At the PBEsol on rescaled r²SCAN geometries level, H at an interstitial site in Al3Sc (scandium trialuminide) (Pm-3m, No. 221) (a further low-energy defect structure, 6 Al adjacent to the H atom, which lies 2.04 Å from the closest ideal Al site) (remark: not checked against measurements) shows a ZPE-uncorrected site energy measured from the r2SCAN-preferred hydrogen site (coordination of 2 Al and 2 Sc) of 0.30 eV.